Cd substituting for In in beta-InSe (P63/mmc) (1 in 16) was studied in rVV10 (remark: doubtful: the moment doesn't fit the electron count, so bands are partly filled on this k-mesh), where its net magnetic moment of the simulation cell (spin only) equals 0.550 μB and its maximum atom-resolved spin moment equals 0.037 μB. Sn_In in InRu2Ta (P4/mmm) (on 1 of 8 sublattice sites) was studied in DFT-HSE06 (remark: doubtful: it includes the strain energy of another functional's geometry), where its substitution energy E_sub equals 0.70 eV. S_F (next to 1 V) in VCs2F4 (I4/mmm) (on 1 of 20 sublattice sites) was studied in DFT-r2SCAN (remark: not the ground state; doubtful: the run may have ended in a false, metastable or unconverged electronic or spin state), where its substitution energy E_sub equals 3.74 eV. the GaBiO3 (0 0 1) surface (P21/c) (15.1 Å thick) was studied in HISS+SOC (remark: doubtful: it includes the strain energy of another functional's geometry), where its E_surf equals 0.43 J m⁻². Neutral Zr_Sc (6-fold site) in Zn2Zr3Sc2 (R3m) (supercell of 28 atoms) was studied in DFT-HSE06, where its density of states N(E) averaged over approximately E_F ± 0.4 eV equals 0.514 states/eV per atom. Sn_Al (site 4 of 4) in Al2InPAs2 (P3m1) (on 1 of 16 sublattice sites) was studied in DFT-HSE06 (remark: doubtful), where its net magnetic moment of the simulation cell (spin only) equals 0.500 μB and its maximum atom-resolved spin moment equals 0.089 μB. Within PET-MAD-S 1.6 (machine-learned potential), K3H2F (Immm) is found to have a mean atomic volume of 20.8 Å3/atom. Neutral V_Sc (site 2 of 2) in Ga2In3Sc3N8 (P2/m) (supercell of 32 atoms) was studied in r2SCAN+D3(BJ)-ATM (remark: doubtful: the moment doesn't fit the electron count, so bands are partly filled on this k-mesh), where its net magnetic moment of the simulation cell (spin only) equals 2.821 μB and its maximum atom-resolved spin moment equals 0.252 μB.